crystal & case & theory & remark & zirconium 3d5/2 core-level binding-energy shift relative to gas-phase CpZr(NMe2)3 Zr bonded to 3 N and 5 C [eV] \\
\hline
hydroxylated m-ZrO$_{2}$(001) at a bridging OH coverage of 7.5 nm⁻² & Zr atom (in C9H17N2Zr; bonded to 2 N and 5 C, and to 3 O of the surface) of the adsorbed product of the step O-H* + ZrCp(NMe2)3 → O-Zr(C5H5)(NMe2)2* + HNMe2, surface concentration Γ = 0.93 nm⁻² & PBEsol ΔSCF on r2SCAN+rVV10 geometries & not checked against measurements; the product may have lower forms; less sure for a transition metal in a compound & 0.52 \\